Computed values

Calculations on Nb3N in C2/m with DFT-r2SCAN yield a density of 8.11 g/cc, an energy relative to competing phases of 72 meV per atom, an atomisation energy per atom of 6.74 eV/atom and an electronic DOS g(EF) of 0.53 per eV per atom.
With DFT-r2SCAN, we obtain for Rb2ThIrO6 in Fm-3m a density of 7.52 g/cc, an energy relative to competing phases of 29 meV per atom and an atomisation energy per atom of 5.27 eV/atom.